Calculated properties

- Cl-passivated Si(110), reaction GeH4(g) + Cl* → GeH3* + HCl(g) (exchange with a surface group; the two bonds swap partners) at a surface Si atom, surface supercell of 1.25 nm²: transition-state theory on ωB97M-V//r2SCAN+rVV10 (remark: not checked against measurements; includes the strain of a crowded layer) common logarithm of the barrier-crossing frequency per free site, in s⁻¹, from the gas at 1 Torr and 400 °C -24.0, common logarithm of the barrier-crossing frequency per free site, in s⁻¹, from the gas at 1 Torr and 600 °C -17.9, common logarithm of the barrier-crossing frequency per free site, in s⁻¹, from the gas at 1 Torr and 800 °C -14.0, common logarithm of the barrier-crossing frequency per free site, in s⁻¹, from the gas at 1 Torr and 1000 °C -11.3
- adsorbate-free Ge(001)-(2×1) strained biaxially by −1.5% in the surface plane, reaction AsH3(g) → AsH2* + H* (dissociative adsorption) at the two atoms of one dimer (bare Ge and bare Ge), surface supercell of 2.48 nm²: transition-state theory on RPBE//r2SCAN+rVV10 (remark: r2SCAN+rVV10 missed its lab check on barriers) common logarithm of the barrier-crossing frequency per free site, in s⁻¹, from the gas at 1 Torr and 300 °C -2.9, common logarithm of the barrier-crossing frequency per free site, in s⁻¹, from the gas at 1 Torr and 400 °C -2.1, common logarithm of the barrier-crossing frequency per free site, in s⁻¹, from the gas at 1 Torr and 500 °C -1.5
- amorphous SiO2 with 4.1 OH per nm², etch step (*O)3Si(OH) + COF2(g) → (*O)3SiF + COF(OH)(g) (COF2 replacing OH), at a site where one Si atom starts bonded to O at 1.59, O at 1.61, O at 1.64, O at 1.65 Å, 1.45 nm² cell: transition-state theory on rev-vdW-DF2//r2SCAN+rVV10 (remark: r2SCAN+rVV10 missed its lab check on barriers; one patch of a glass that a learned potential made; one site of one small amorphous model; the surface is metastable, as it has a lower form) log10 of the gas-surface reaction rate per open site in s⁻¹ at 1 Torr and 25 °C, gas phase as the initial state -14.9, log10 of the gas-surface reaction rate per open site in s⁻¹ at 1 Torr and 250 °C, gas phase as the initial state -8.5, log10 of the gas-surface reaction rate per open site in s⁻¹ at 1 Torr and 600 °C, gas phase as the initial state -4.9, base-10 logarithm of the forward rate constant in s⁻¹ at 25 °C, with the adsorbed state as the initial state -9.7, base-10 logarithm of the forward rate constant in s⁻¹ at 250 °C, with the adsorbed state as the initial state -0.8, base-10 logarithm of the forward rate constant in s⁻¹ at 600 °C, with the adsorbed state as the initial state 3.9
- otherwise H-covered 4H-SiC(000-1), reaction SiCl2(g) + CH3* → CH2(SiHCl2)* (insertion in a surface bond) at a surface C atom, H bonded to a neighbouring C, A = 0.98 nm² per cell: transition-state theory on rev-vdW-DF2//r2SCAN+rVV10 (remark: not checked against measurements) common logarithm of the barrier-crossing frequency per free site, in s⁻¹, from the gas at 1 Torr and 1100 °C -3.6, common logarithm of the barrier-crossing frequency per free site, in s⁻¹, from the gas at 1 Torr and 1350 °C -2.7, common logarithm of the barrier-crossing frequency per free site, in s⁻¹, from the gas at 1 Torr and 1600 °C -1.9